| crystal | symmetry | system | method | remark | result | lab value |
|---|---|---|---|---|---|---|
| TaNb5In2 | I4/mmm | - | HSE06 | - | density of states within about 0.4 eV of the Fermi level 0.450 states/eV per atom; energy of mixing from Ta3In and Nb3In in the P4/mmm structure -3.556 meV/atom | - |
| CaMgLa2(110) slab | P4/mmm, No. 123 | 14.1 Å film | HSE06 | - | work function 2.9 eV | - |
| VWMoGe6(100) slab | Fmm2, No. 42 | 9.3 Å film | r²SCAN+rVV10 | - | work function 4.4 eV | - |
| VCr2AlB4 | Pmmm, No. 47 | W_Cr center, 1 in 8 | r2SCAN | - | lattice constant a 2.949 Å; lattice constant b 2.968 Å; lattice constant c 8.104 Å; mean distance from the doped site to its 6 nearest neighbours 2.234 Å; change in volume per atom 1.788 % | - |
| β-Nb2C | P-31m | Sr substituting for Nb, 1 in 18 | optB88-vdW | - | density of states within about 0.4 eV of the Fermi level 0.612 states/eV per atom | - |
| SrRhO6At | P312, No. 149 | - | PET-MAD-S 1.6 (machine-learned potential) | - | volume 15 Å³/atom | - |
| TaRh(001) slab | P2/m, No. 10 | 18.1 Å film | optB86b-vdW | doubtful: it includes the strain energy of another functional's geometry | surface energy 2.6 J/m2 | - |
| ordered Ga0.75Al0.25As | P3m1, No. 156 | - | MN12-SX | - | theoretical widest gap near the Fermi level 1.417 eV; theoretical gap between filled and empty levels 1.417 eV | Ga0.75Al0.25As (alloy, F-43m): band gap = 1.81 eV (film, 300 K, direct, reflectivity) |
| Ca2Ag | Pnma, No. 62 | Ca_i⁰ center, 24-atom cell, Ca-rich | optPBE-vdW | doubtful: it includes the strain energy of another functional's geometry | defect formation energy 1.5 eV | - |
| V2Al3(001) slab | P4_132, No. 213 | 11.6 Å film | HSEsol | - | work function 4.3 eV | - |
| In3Se4 | - | Pb_In center (6-fold site) in a sheet, 1 in 12 | LDA | - | density of states within about 0.4 eV of the Fermi level 0.182 states/eV per atom | - |
| Ca3ZrPd4(110) slab | P4/mmm, No. 123 | 4.8 Å film | HSE06 | - | work function 3.0 eV | - |
| TaTiNb5V5 | P2/m, No. 10 | - | LDA | - | density of states within about 0.4 eV of the Fermi level 1.512 states/eV per atom | - |
| Sr5Si2As | I4/mcm, No. 140 | Va_Sr⁰ center (8-fold site), 32-atom cell, from the pure elements | MS-PBEl | doubtful: it includes the strain energy of another functional's geometry | defect formation energy 1.1 eV | - |
| SrGeP2O8 | C2/c | Sb substituting for P, 1 in 8 | vdW-DF-cx | - | theoretical widest gap near the Fermi level 3.551 eV; theoretical gap between filled and empty levels 3.551 eV | - |
| Sr3Pt4Ge2 | C2/m, No. 12 | - | PET-MAD-S 1.6 (machine-learned potential) | - | bulk modulus 69 GPa | - |